Relaxed structures from a DFT study of the reaction Zr-O-H* + SiMe3(NMe2) → Zr-O-SiMe3* + HNMe2 (next cycle's ligand exchange; following O-H* + ZrCl4 → O-ZrCl3* + HCl and then O-ZrCl3* + H2O → O-ZrCl2(OH)* + HCl and then O-ZrCl2(OH)* + H2O → O-ZrCl(OH)2* + HCl and then O-ZrCl(OH)2* + H2O → O-Zr(OH)3* + HCl; the grafted Zr is bonded to one O and one OH of the surface) on α-cristobalite SiO2(101) with 4.9 single silanols per nm²

They can include metastable forms, forms that only their symmetry keeps from distorting, and reference structures, such as a clean host or a free molecule. Many lattices were held, and may come from another functional. Learned potentials proposed many of the starting structures, and made any amorphous part.

A slab (5 C, 33 H, 1 N, 67 O, 33 Si and 1 Zr atoms), relaxed in r2SCAN+rVV10 with the first 40 atoms held:
140
Lattice="12.8567 0 0 -2.0524 12.6918 0 0 0 27.5" pbc="T T F"
H 7.08 2.814 6
H 3.353 5.987 6
H -0.375 9.16 6
H 8.755 12.333 6
H 1.73 0.184 6.474
H 10.859 3.357 6.474
H 7.132 6.53 6.474
H 3.405 9.703 6.474
O 5.86 1.102 7.332
O 2.133 4.275 7.332
O 11.262 7.448 7.332
O 7.535 10.621 7.332
Si 6.589 2.542 7.355
Si 2.862 5.715 7.355
Si -0.866 8.888 7.355
Si 8.264 12.061 7.355
Si 2.254 0.294 7.843
O 9.266 0.518 7.774
Si 11.383 3.467 7.843
O 5.539 3.691 7.774
Si 7.656 6.64 7.843
O 1.812 6.864 7.774
Si 3.929 9.813 7.843
O 10.942 10.037 7.774
O 0 2.816 7.898
O 9.129 5.989 7.898
O 5.402 9.162 7.898
O 1.675 12.335 7.898
Si 5.232 0.017 8.345
O 2.383 1.84 8.29
Si 1.505 3.19 8.345
O 11.512 5.013 8.29
Si 10.634 6.363 8.345
O 7.785 8.186 8.29
Si 6.907 9.536 8.345
O 4.058 11.358 8.29
O 7.806 2.577 8.414
O 4.078 5.75 8.414
O 0.351 8.923 8.414
O 9.48 12.096 8.414
Si 1.65 8.062 8.849
Si 10.779 11.239 8.847
Si 9.109 1.72 8.852
O 10.409 2.678 8.867
Si 5.377 4.892 8.856
O 6.681 5.848 8.867
O 2.952 9.02 8.869
O -0.772 12.192 8.868
O 5.255 0.679 9.82
O 1.539 3.83 9.826
O 10.646 7.004 9.828
O 6.918 10.152 9.84
O 1.446 7.45 10.33
O 10.556 10.662 10.336
O 8.956 1.133 10.353
O 5.185 4.316 10.354
O 0.127 2.143 11.249
O 1.803 11.671 11.202
Si 4.601 0.414 11.269
Si 0.898 3.568 11.278
O 9.226 5.343 11.274
Si 10.007 6.76 11.288
O 5.498 8.499 11.325
Si 6.303 9.898 11.307
O -0.134 4.761 11.631
O 3.581 1.595 11.666
O 8.992 7.962 11.654
O 5.291 11.114 11.673
Si 1.966 7.652 11.849
Si -1.74 10.848 11.842
Si 9.467 1.362 11.876
Si 5.693 4.505 11.883
O -0.273 10.191 11.971
O 10.928 0.734 12.146
O 7.164 3.866 12.079
O 3.428 7.011 12.065
O 9.572 2.925 12.244
O 2.112 9.222 12.195
O -1.592 12.405 12.242
O 5.822 6.064 12.281
Si 1.26 10.594 12.291
O 5.792 0.438 12.374
Si 12.485 1.091 12.383
O 2.057 3.592 12.403
Si 8.693 4.278 12.378
O 11.19 6.771 12.393
Si 4.954 7.42 12.42
O 7.48 9.943 12.415
Si 5.076 12.311 12.727
O 8.407 0.59 12.835
Si 3.373 2.738 12.809
Si -0.353 5.904 12.758
O 0.92 6.902 12.834
Si 8.817 9.105 12.795
O 10.097 10.089 12.838
O 4.665 3.714 12.85
O 1.464 11.219 13.751
O -0.13 1.745 13.857
O 8.819 4.901 13.871
O 5.195 7.984 13.911
H 0.787 1.731 14.174
O 3.019 2.103 14.25
H 9.711 5.082 14.194
O -0.676 5.22 14.202
O 4.741 11.685 14.221
H -0.341 4.327 14.345
O 8.686 8.481 14.285
H 7.927 7.907 14.444
H 4.602 8.599 14.4
H -0.177 9.272 14.51
H 5.243 10.912 14.518
H 3.685 1.592 14.77
H 11.301 8.224 14.878
C -0.643 8.669 15.295
H -1.343 11.206 15.28
Zr 2.573 11.323 15.376
O 3.823 9.69 15.533
H 5.662 1.132 15.63
H 0.048 7.867 15.565
O 4.852 0.616 15.665
H 10.07 10.276 15.722
C 11.045 10.628 16.085
H 3.583 9.053 16.214
N -0.928 9.517 16.462
H 0.449 10.268 16.719
O 1.342 10.793 16.712
H 10.27 6.768 16.827
H 10.896 11.294 16.936
H 9.184 8.103 17.213
C 10.032 7.521 17.585
H 0.349 6.806 17.652
Si -1.351 8.615 17.923
C 0.145 7.598 18.378
H 9.708 6.992 18.486
H 1.033 8.234 18.451
H 10.207 10.401 19.087
H -0.002 7.117 19.35
C 11.143 9.863 19.258
H -0.907 10.599 19.333
H 11.059 9.363 20.228

A slab (5 C, 33 H, 1 N, 67 O, 33 Si and 1 Zr atoms), relaxed in r2SCAN+rVV10 with the first 40 atoms held:
140
Lattice="12.8567 0 0 -2.0524 12.6918 0 0 0 27.5" pbc="T T F"
H 7.08 2.814 6
H 3.353 5.987 6
H -0.375 9.16 6
H 8.755 12.333 6
H 1.73 0.184 6.474
H 10.859 3.357 6.474
H 7.132 6.53 6.474
H 3.405 9.703 6.474
O 5.86 1.102 7.332
O 2.133 4.275 7.332
O 11.262 7.448 7.332
O 7.535 10.621 7.332
Si 6.589 2.542 7.355
Si 2.862 5.715 7.355
Si -0.866 8.888 7.355
Si 8.264 12.061 7.355
Si 2.254 0.294 7.843
O 9.266 0.518 7.774
Si 11.383 3.467 7.843
O 5.539 3.691 7.774
Si 7.656 6.64 7.843
O 1.812 6.864 7.774
Si 3.929 9.813 7.843
O 10.942 10.037 7.774
O 0 2.816 7.898
O 9.129 5.989 7.898
O 5.402 9.162 7.898
O 1.675 12.335 7.898
Si 5.232 0.017 8.345
O 2.383 1.84 8.29
Si 1.505 3.19 8.345
O 11.512 5.013 8.29
Si 10.634 6.363 8.345
O 7.785 8.186 8.29
Si 6.907 9.536 8.345
O 4.058 11.358 8.29
O 7.806 2.577 8.414
O 4.078 5.75 8.414
O 0.351 8.923 8.414
O 9.48 12.096 8.414
Si 9.11 1.721 8.849
Si 1.65 8.062 8.849
Si 10.779 11.239 8.845
O 10.408 2.68 8.865
Si 5.377 4.892 8.856
O 6.68 5.848 8.865
O 2.951 9.022 8.867
O -0.773 12.192 8.867
O 5.24 0.656 9.83
O 1.538 3.841 9.82
O 10.642 7.016 9.823
O 6.917 10.164 9.833
O 8.964 1.131 10.348
O 1.454 7.447 10.329
O 10.561 10.654 10.333
O 5.185 4.315 10.352
O 0.128 2.168 11.25
Si 4.589 0.435 11.289
Si 0.895 3.595 11.274
O 9.205 5.379 11.272
Si 9.995 6.79 11.282
O 5.47 8.535 11.316
Si 6.283 9.929 11.294
O 1.766 11.706 11.293
O -0.138 4.791 11.616
O 8.989 8.002 11.639
O 5.286 11.161 11.645
O 3.59 1.643 11.653
Si 1.967 7.664 11.85
Si -1.747 10.857 11.839
Si 9.478 1.388 11.864
Si 5.694 4.527 11.878
O -0.294 10.182 12.012
O 10.935 0.758 12.148
O 7.162 3.882 12.078
O 3.427 7.026 12.082
O 9.582 2.957 12.203
O 5.83 6.092 12.246
O 2.109 9.237 12.179
O -1.591 12.418 12.215
Si 1.238 10.589 12.35
O 5.788 0.463 12.387
Si 12.495 1.108 12.379
O 2.053 3.629 12.399
Si 8.692 4.298 12.37
O 11.181 6.801 12.383
Si 4.957 7.443 12.416
O 7.457 9.975 12.405
Si -0.364 5.929 12.747
Si 5.086 12.348 12.715
O 8.41 0.632 12.824
Si 3.371 2.776 12.806
O 0.912 6.924 12.834
Si 8.789 9.133 12.786
O 10.071 10.121 12.839
O 4.66 3.756 12.855
O 1.413 11.125 13.849
O -0.104 1.738 13.858
O 8.826 4.899 13.869
O 5.228 8.001 13.902
H 0.82 1.749 14.158
O 3.012 2.122 14.236
H 9.716 5.075 14.2
O -0.705 5.249 14.187
O 4.788 11.708 14.209
O 8.644 8.511 14.273
H -0.314 4.39 14.381
H 4.653 8.624 14.413
H 7.833 8.021 14.454
H -1.367 8.592 14.467
H 5.286 10.927 14.495
H 3.691 1.619 14.757
H 10.595 10.785 15.134
H 0.054 10.174 15.361
Zr 2.673 11.372 15.383
C -1.064 8.482 15.51
O 3.915 9.719 15.517
O 4.878 0.694 15.581
H 5.661 1.251 15.555
H -0.249 7.761 15.584
N -0.615 9.794 16.033
H 10.942 8.128 16.088
C -1.734 10.766 16.089
H 3.67 9.104 16.22
H -1.331 11.754 16.312
O 1.515 10.838 16.739
H 10.432 10.468 16.877
H 1.932 7.963 17.018
Si 0.383 9.761 17.765
C 1.81 8.528 17.953
H -0.96 7.569 18.118
H 2.757 9.036 18.163
H -0.021 12.147 18.406
C -0.968 8.592 18.51
H 10.857 8.959 18.462
H 1.629 7.791 18.739
C 0.146 11.211 18.947
H 1.08 11.356 19.503
H -0.724 8.515 19.577
H -0.66 11.067 19.668

A slab (5 C, 33 H, 1 N, 67 O, 33 Si and 1 Zr atoms), relaxed in r2SCAN+rVV10 with the first 40 atoms held:
140
Lattice="12.8567 0 0 -2.0524 12.6918 0 0 0 27.5" pbc="T T F"
H 7.08 2.814 6
H 3.353 5.987 6
H -0.375 9.16 6
H 8.755 12.333 6
H 1.73 0.184 6.474
H 10.859 3.357 6.474
H 7.132 6.53 6.474
H 3.405 9.703 6.474
O 5.86 1.102 7.332
O 2.133 4.275 7.332
O 11.262 7.448 7.332
O 7.535 10.621 7.332
Si 6.589 2.542 7.355
Si 2.862 5.715 7.355
Si -0.866 8.888 7.355
Si 8.264 12.061 7.355
Si 2.254 0.294 7.843
O 9.266 0.518 7.774
Si 11.383 3.467 7.843
O 5.539 3.691 7.774
Si 7.656 6.64 7.843
O 1.812 6.864 7.774
Si 3.929 9.813 7.843
O 10.942 10.037 7.774
O 0 2.816 7.898
O 9.129 5.989 7.898
O 5.402 9.162 7.898
O 1.675 12.335 7.898
Si 5.232 0.017 8.345
O 2.383 1.84 8.29
Si 1.505 3.19 8.345
O 11.512 5.013 8.29
Si 10.634 6.363 8.345
O 7.785 8.186 8.29
Si 6.907 9.536 8.345
O 4.058 11.358 8.29
O 7.806 2.577 8.414
O 4.078 5.75 8.414
O 0.351 8.923 8.414
O 9.48 12.096 8.414
Si 1.649 8.062 8.85
Si 10.778 11.239 8.843
Si 9.11 1.72 8.851
O 10.408 2.679 8.865
Si 5.377 4.892 8.857
O 6.681 5.847 8.865
O 2.952 9.02 8.867
O -0.773 12.191 8.868
O 5.249 0.662 9.827
O 1.536 3.835 9.823
O 10.648 7.01 9.824
O 6.925 10.156 9.836
O 8.96 1.13 10.349
O 1.445 7.456 10.332
O 10.552 10.652 10.329
O 5.185 4.321 10.355
O 1.771 11.686 11.245
Si 4.591 0.418 11.279
O 0.118 2.161 11.252
Si 0.894 3.584 11.278
O 9.22 5.36 11.273
Si 10.003 6.775 11.282
O 5.488 8.509 11.308
Si 6.295 9.906 11.297
O -0.132 4.783 11.626
O 8.991 7.984 11.635
O 5.291 11.131 11.649
O 3.589 1.62 11.657
Si -1.748 10.851 11.831
Si 9.468 1.371 11.871
Si 5.691 4.521 11.885
Si 1.962 7.665 11.851
O -0.293 10.178 11.986
O 7.162 3.882 12.081
O 3.423 7.023 12.068
O 10.928 0.742 12.15
O 9.571 2.937 12.223
O 2.106 9.235 12.198
O -1.593 12.411 12.213
O 5.819 6.083 12.275
Si 1.235 10.595 12.326
O 5.784 0.43 12.385
Si 12.487 1.098 12.379
O 2.053 3.606 12.402
Si 8.694 4.289 12.375
O 11.186 6.794 12.386
Si 4.949 7.438 12.416
O 7.465 9.949 12.414
Si 5.08 12.315 12.719
O 8.401 0.605 12.827
Si 3.373 2.755 12.808
Si -0.36 5.924 12.755
O 0.915 6.919 12.839
Si 8.804 9.113 12.785
O 10.079 10.111 12.836
O 4.661 3.736 12.853
O 1.405 11.188 13.802
O -0.114 1.723 13.861
O 8.828 4.901 13.87
O 5.196 8.024 13.896
H 0.81 1.74 14.157
O 3.02 2.106 14.242
H 9.719 5.074 14.201
O -0.708 5.25 14.195
O 4.773 11.662 14.208
O 8.692 8.482 14.272
H -0.292 4.408 14.411
H 7.927 7.921 14.447
H 4.587 8.603 14.418
H -1.19 8.866 14.481
H 5.266 10.873 14.479
H 3.707 1.609 14.758
H 0.411 8.666 15.238
H 10.199 10.681 15.298
C -0.651 8.829 15.43
Zr 2.63 11.371 15.364
O 3.811 9.68 15.527
O 4.9 0.684 15.577
H 5.686 1.236 15.569
H -0.361 10.82 15.62
H -1.041 8.007 16.032
H 3.564 9.082 16.241
N -0.824 10.1 16.174
C 10.602 10.459 16.287
H 10.051 9.622 16.71
O 1.428 10.916 16.713
H 10.499 11.328 16.939
H 1.705 8.151 17.348
Si 0.251 10.099 17.886
C 1.601 8.808 18.222
H 11.435 8.146 18.302
H -0.384 12.462 18.284
H 2.572 9.285 18.389
C -1.177 9.117 18.749
H 10.744 9.673 18.865
C 0.124 11.692 18.878
H 1.377 8.162 19.073
H 1.118 12.09 19.094
H -0.819 8.902 19.763
H -0.429 11.573 19.812
